Simulation summary

formula  symmetry  case  method  remark  result
W  Im-3m  Nb on W's site next to a vacancy of W, in the lowest form on its migration path  RPBE  the same calculation in PBEsol missed its lab check  lowest eigenvalue of the elastic dipole tensor (positive for lattice expansion) -7.7 eV; middle principal value of the elastic dipole tensor P_ij (positive = expands the crystal) -5.9 eV; P_1 (elastic dipole principal values ordered P_1 ≥ P_2 ≥ P_3, positive for dilatation of the crystal) -5.9 eV
CuAu-I ordered As2GaIn  P-4m2, tetragonal  S_As-V_Ga, ordered alloy, lowest-energy configuration for each charge state  DFT-r2SCAN  not checked against measurements  lowest principal elastic dipole moment at charge -1 and E_F = E_v (positive sign: defect expands the lattice) -10.1 eV; intermediate principal component of the defect elastic dipole in charge state -1, Fermi energy at the valence-band maximum, positive for a defect that expands the host -6.2 eV; most positive principal value of the elastic dipole tensor for charge state -1, Fermi level pinned at the VBM (positive for an expansive defect) -2.5 eV
bixbyite In2O3  Ia-3, cubic  Zr_In-O_i, most favourable atomic arrangement for each defect charge  DD-r²SCAN  not checked against measurements  lowest principal elastic dipole moment at charge +1 and E_F = E_v (positive sign: defect expands the lattice) 6.1 eV; intermediate principal component of the defect elastic dipole in charge state +1, Fermi energy at the valence-band maximum, positive for a defect that expands the host 7.4 eV; most positive principal value of the elastic dipole tensor for charge state +1, Fermi level pinned at the VBM (positive for an expansive defect) 11.6 eV
4H-SiC  P63mc  Be on Si's site next to Ga on Si's site, in its lowest form at each charge  DFT-r2SCAN  the pair may not be bound; not checked against measurements  lowest principal elastic dipole moment at charge -2 and E_F = E_v (positive sign: defect expands the lattice) -3.0 eV; intermediate principal component of the defect elastic dipole in charge state -2, Fermi energy at the valence-band maximum, positive for a defect that expands the host 5.4 eV; most positive principal value of the elastic dipole tensor for charge state -2, Fermi level pinned at the VBM (positive for an expansive defect) 13.5 eV
diamond cubic Si  Fd-3m, cubic  Al_Si-Te_Si, most favourable atomic arrangement for each defect charge  DFT-r2SCAN  -  lowest eigenvalue of the elastic dipole tensor in charge state 0 (positive for lattice expansion) 6.2 eV; median of the three elastic dipole tensor eigenvalues for the defect with charge 0 (positive when the crystal tends to expand) 11.6 eV; P_1 in the 0 charge state (elastic dipole principal values ordered P_1 ≥ P_2 ≥ P_3, positive for dilatation of the crystal) 11.6 eV
wurtzite GaN  P6_3mc, hexagonal  Cd_Ga-Mg_Ga, most favourable atomic arrangement for each defect charge  DFT-HSE06  the pair may not be bound; not checked against measurements  lowest principal elastic dipole moment at charge -2 and E_F = E_v (positive sign: defect expands the lattice) 14.1 eV; intermediate principal component of the defect elastic dipole in charge state -2, Fermi energy at the valence-band maximum, positive for a defect that expands the host 14.3 eV; most positive principal value of the elastic dipole tensor for charge state -2, Fermi level pinned at the VBM (positive for an expansive defect) 16.8 eV
m-O2Zr  -  Si_Zr-Ti_Zr, most favourable atomic arrangement for each defect charge  DFT-r2SCAN  not checked against measurements  lowest eigenvalue of the elastic dipole tensor in charge state 0 (positive for lattice expansion) -13.4 eV; median of the three elastic dipole tensor eigenvalues for the defect with charge 0 (positive when the crystal tends to expand) -6.9 eV; P_1 in the 0 charge state (elastic dipole principal values ordered P_1 ≥ P_2 ≥ P_3, positive for dilatation of the crystal) 3.8 eV
monoclinic HfO2  P21/c  Si on Hf's site next to Ta on Hf's site, in its lowest form at each charge  DD-r²SCAN  the supercell may bias an open shell's anisotropy; not checked against measurements  lowest eigenvalue of the elastic dipole tensor in charge state 0 (positive for lattice expansion) -8.8 eV; median of the three elastic dipole tensor eigenvalues for the defect with charge 0 (positive when the crystal tends to expand) -0.2 eV; P_1 in the 0 charge state (elastic dipole principal values ordered P_1 ≥ P_2 ≥ P_3, positive for dilatation of the crystal) 1.8 eV
HfZrO4  Pc  La on Zr's site next to W on Hf's site, an ordered alloy, in its lowest form at each charge  DD-r²SCAN  not checked against measurements  lowest principal elastic dipole moment at charge +1 and E_F = E_v (positive sign: defect expands the lattice) 8.5 eV; intermediate principal component of the defect elastic dipole in charge state +1, Fermi energy at the valence-band maximum, positive for a defect that expands the host 12.1 eV; most positive principal value of the elastic dipole tensor for charge state +1, Fermi level pinned at the VBM (positive for an expansive defect) 19.6 eV
2H-AlN  -  S_N-V_Al, most favourable atomic arrangement for each defect charge  DD-r²SCAN  not checked against measurements  lowest principal elastic dipole moment at charge -2 and E_F = E_v (positive sign: defect expands the lattice) 1.4 eV; intermediate principal component of the defect elastic dipole in charge state -2, Fermi energy at the valence-band maximum, positive for a defect that expands the host 24.4 eV; most positive principal value of the elastic dipole tensor for charge state -2, Fermi level pinned at the VBM (positive for an expansive defect) 26.5 eV
rutile O2Sn  -  F_O-Zn_Sn, most favourable atomic arrangement for each defect charge  DD-r²SCAN  not checked against measurements  lowest principal elastic dipole moment at charge -1 and E_F = E_v (positive sign: defect expands the lattice) -0.5 eV; intermediate principal component of the defect elastic dipole in charge state -1, Fermi energy at the valence-band maximum, positive for a defect that expands the host 1.0 eV; most positive principal value of the elastic dipole tensor for charge state -1, Fermi level pinned at the VBM (positive for an expansive defect) 5.5 eV
monoclinic Ga2O3  -  Zn_Ga-Zn_Ga, most favourable atomic arrangement for each defect charge  DFT-r2SCAN  the supercell may bias an open shell's anisotropy; not checked against measurements  lowest principal elastic dipole moment at charge -1 and E_F = E_v (positive sign: defect expands the lattice) 5.2 eV; intermediate principal component of the defect elastic dipole in charge state -1, Fermi energy at the valence-band maximum, positive for a defect that expands the host 5.4 eV; most positive principal value of the elastic dipole tensor for charge state -1, Fermi level pinned at the VBM (positive for an expansive defect) 8.4 eV